Simulation summary

crystal; space group; theory; bulk modulus [GPa]; experiment
Fe₅Ni; P1̄, No. 2; r²SCAN; 185; -
RbSnInCl₆; P312, No. 149; GGA-PBEsol; 13; -
AgLaO₂; R3̄m, No. 166; r²SCAN; 99; -
Ti₃Mo₂; R3̄m, No. 166; GGA-PBEsol; 164; -
SrHBr₂; Pm, No. 6; PET-OMAD-S+D3(BJ) (machine-learned potential); 26; -
YTi₂Ni₉; R3̄m, No. 166; SevenNet-l3i5 (machine-learned potential); 179; -
Ta4AuC2As; P-6m2; GGA-PBEsol; 235; -
Re₄FeSi₃; I4/mcm, No. 140; MACE-MPA-0 (machine-learned potential); 331; -
Ti₃Co₂Ga₃; P6̄2m, No. 189; PET-OMat-S (machine-learned potential); 130; -
IrPdSi₂; P2₁/m, No. 11; GGA-PBEsol; 198; -
TiSi₄C₅; Cm, No. 8; GGA-PBEsol; 208; -
YSc₂GaC; P4/mmm, No. 123; HSE; 100; -
VNi₁₂Sb₃; P4/mmm, No. 123; GGA-PBEsol; 202; -
Ca₃Cu₄Si₂; C2/m, No. 12; PET-OMat-S (machine-learned potential); 53; -
zinc-blende InP; F-43m; LDA; 71; bulk modulus 71 GPa (cubic)
Nb₂NiAl₃; P6₃/mmc, No. 194; PET-OMat-S (machine-learned potential); 152; -